{"compound": "CoCrSe3", "space_group": "Cmc21", "method": "DFT (r2SCAN)", "D(E_F) [per eV per atom]": 0.38}